Computed values

At the hybrid DFT (HSE06) level, a neutral Nb vacancy (next to 4 Nb and 4 Ta) in Ta3Nb8 (C2/m) (33-atom cell) shows a N(E) within ~0.4 eV of EF of 1.118 states/eV per atom.
According to r²SCAN+SOC, the (001) face of monoclinic Au5Zn2Al2 (C2/m) (film 10.4 angstroms in thickness) has a WF of 4.6 eV.
According to HISS, neutral H_i in orthorhombic Sc4BiSe3 (Pmmm) (32-atom simulation cell) has a N(E) within ~0.4 eV of EF of 0.437 states/eV per atom.
According to DFT (PBEsol), monoclinic NaMg7C12 (C2/m) (near pair) (remark: doubtful: the cells may be in different spin or electronic states, so their differences needn't come from the stated change) has a theoretical widest DOS gap near the Fermi level EF of 1.442 eV.
At the DFT (PBEsol) level, tetragonal ScAl3Ge2Se2 (I4/mmm) shows a N(E) within ~0.4 eV of EF of 0.307 states/eV per atom, a Voigt–Reuss–Hill shear modulus of 31.08 GPa, a VRH Young's modulus of 82.00 GPa, a mixing energy relative to Sc2GeSe and Al2GeSe in the P4/mmm structure of 91.71 meV per atom, a ν (Hill average) of 0.319 and a longitudinal sound velocity vl (polycrystalline) of 5.052 km s⁻¹.
According to SevenNet-l3i5 (machine-learned potential), orthorhombic MgZnGeO4 (Imma) has a S-wave velocity of the polycrystalline material of 3.864 km s⁻¹ and a Debye temperature from elastic wave velocities of 584.6 K.
At the optB88-vdW level, P_Ge (next to 4 Si) in monoclinic Sn2Si5C4Ge3 (Cm) (dopant: P, 16.7%) shows a N(E) within ~0.4 eV of EF of 0.181 states/eV per atom.
According to rVV10, a two-dimensional (2D) nanosheet of monoclinic Hf2VTe6 (C2/m) (thickness of 2 layers) has a near-EF spin polarization of 67.33 % and a maximum spin magnetic moment on a single atom of 1.650 μ_B.